DFT results

HSE06-D3(BJ) on r2SCAN+rVV10 geometries gives a vertical stack of monolayer MoS2 (top) and polar monolayer α-In2Se3 (bottom) (√7×√7 on 2×2 cells, rotated by 19°, the polar layer strained to fit, the polar layer's dipole away from MoS2, which lies on its sixfold side) (remark: not checked against measurements) a ΔV (vacuum above minus vacuum below) of -1.233 V. r²SCAN gives an In atom (with a share of the trapped electrons; neighbours O at 2.10, 2.13, 2.16 and 2.35 Å; nearest metal In at 2.83 Å; 3.87 Å from the defect) at interstitial H (charge -1; as a hydroxyl; nearest metals Ga at 2.4 Å, In at 2.8 Å, In at 3.0 Å, In at 3.1 Å and In at 3.1 Å) in amorphous In-Ga-Zn oxide (In:Ga:Zn = 10:1:1) (remark: a learned potential made the glass; metals trap two of the electrons, and in HSE06 such forms are almost never as stable as charge +1; includes a lasting rearrangement of the glass) a n_s(defect) − n_s(no defect) within the same atom's sphere of 0.08. r²SCAN predicts that Au substituting for Si at the Σ13 (510)[001] symmetric tilt grain boundary in diamond-cubic Si (substituting for Si 0.3 Å from the boundary plane, charge 0, one solute atom per 1.51 nm²) (remark: not checked against measurements) has a segregation energy relative to a substitutional site in bulk Si (negative = favorable segregation) of -0.58 eV. r2SCAN on r2SCAN+rVV10 geometries predicts that intact adsorbed EtOH on SiO2 (amorphous, dried, strained and exposed Si, free OH: 1.4/nm²) (adsorption density 0.69 nm⁻²) (remark: one small patch, and a learned potential made the glass; the surface is metastable, as it has a lower form) has a vacuum-level shift upon adsorption (vs. the adsorbate-free surface) of -0.92 eV. ωB97X-D3(BJ) gives gaseous HfCpF⁺ (doublet, cation of: (cyclopentadienyl)fluorohafnium) a shortest Hf–C bond length (central atom to ligand) of 2.368 angstrom, a center-to-ligand d_max(Hf–C) of 2.483 angstrom, a Hf–F distance of 1.879 angstrom and a Cp–Hf–F bond angle of 123 °. GGA-PBEsol gives the band of the Ge-H stretch of GeH bonded to three Ge (2 modes per cell) at the reacting site before the step Ge-H* + HfCl4 → Ge-HfCl3* + HCl on Ge(100)-(2×1), with one H on each dimer atom (1.3 nm² cell) an average length of the stretching bonds of 1.549 angstrom. PBE0-D3(BJ)//ωB97X-D3(BJ) gives the gas-phase dissociative electron attachment e⁻ + GeMe(NH2) → Ge(NH2) + CH3⁻ (remark: not checked against measurements) a thermochemical threshold E_th(0 K) of 2.75 eV. ωB97X-D3(BJ) gives gaseous C2Cl4 (name: tetrachloroethylene) a Hirshfeld charge q(Cl) per atom of 0.02 e and a Hirshfeld charge q(C) per atom of -0.05 e. LAK on r2SCAN geometries predicts that a Ga atom (bonded to 5 O; 2.51 Å from the defect) at interstitial H (charge -1; as a hydroxyl; nearest metals Ga at 2.5 Å, Ga at 2.5 Å, Zn at 2.6 Å, Zn at 3.0 Å and In at 3.3 Å) in InGaZnO4 (amorphous) (remark: such values missed their lab check; a learned potential made the glass; it may ionize in a larger cell; metals trap two of the electrons, and in HSE06 such forms are almost never as stable as charge +1; includes a lasting rearrangement of the glass) has a ⁷¹Ga quadrupolar coupling constant C_Q of -11.8 MHz. HSE06 on r2SCAN geometries predicts that a Zn atom (bonded to 4 O; 3.78 Å from the defect) at an O vacancy holding one H (charge +1; as H on metal; the missing O was bonded to 2 In and 2 Zn; nearest metals Zn at 2.0 Å, In at 2.3 Å, Zn at 2.4 Å, In at 2.5 Å and Zn at 2.9 Å) in In-Ga-Zn oxide (amorphous, 5:1:6 metal atomic ratio) (remark: such values missed their lab check; a learned potential made the glass) has a ⁶⁷Zn NQCC (C_Q) of -10.6 MHz. r²SCAN gives the recoil ejection of H from the surface of β-phase Si3N4(0001) functionalized with 6.0 OH nm⁻² and 6.0 NH nm⁻² (H knocked outward at 0° to the surface normal, starting 0.07 Å below the highest atom, 1 H-O bond to the substrate, 1.50 nm² supercell at 0 K) (remark: not checked against measurements) a vertical dissociation energy for removing a neutral hydrogen atom at fixed geometry of 5.15 eV. ωB97M-V//ωB97X-D3(BJ) gives the ionizing collision of an electron with a free TaCl4(OCH2CF3) molecule producing TaCl3(OCH2CF3) + Cl⁺ + 2e (remark: not checked against measurements) a thermochemical threshold E_th(0 K) of 16.76 eV. LAK on r2SCAN geometries gives an O atom (bonded to 1 In and 2 Ga; 2.75 Å from the defect) at an O vacancy holding two H (charge 0; as two H on metals; the missing O was bonded to 2 Ga and 1 Zn; nearest metals Ga at 1.7 Å, Zn at 2.0 Å, Ga at 2.0 Å, Ga at 3.1 Å and In at 3.4 Å) in In-Ga-Zn oxide (amorphous, 1:3:2 metal atomic ratio) (remark: such values missed their lab check; a learned potential made the glass) a nuclear quadrupole coupling constant C_Q of ¹⁷O of 4.82 MHz. HSE06 on r2SCAN geometries predicts that a Zn atom (bonded to 4 O; to 5 O without the defect; 2.22 Å from the defect) at an O vacancy (charge 0; the missing O was bonded to 2 In and 2 Zn; nearest metals In at 1.7 Å, In at 2.2 Å, Zn at 2.2 Å, Zn at 2.6 Å and In at 3.4 Å) in In-Ga-Zn oxide (amorphous, 4:2:3 metal atomic ratio) (remark: such values missed their lab check; a learned potential made the glass; the sign means little, as η is near 1) has a ⁶⁷Zn NQCC (C_Q) of -11.3 MHz. RPBE + Boltzmann transport with electron-phonon scattering predicts that TaH2 (Fm-3m) (remark: the same calculation in r2SCAN missed its lab check on Hall coefficients for a constant mean free path) has an ordinary R_H (295 K, B → 0) of -2.25 ×10⁻¹⁰ m³/C and a phonon-limited μ_H(295 K) of 11 cm2/V·s. r²SCAN gives Ti substituting for Co at the Σ11 (113)[1-10] symmetric tilt grain boundary in fluorite CoSi2 (1.07 solute atoms per nm²) (remark: not checked against measurements) an E_seg (best site, relative to the matching site in bulk CoSi2, negative if bound) of -2.50 eV.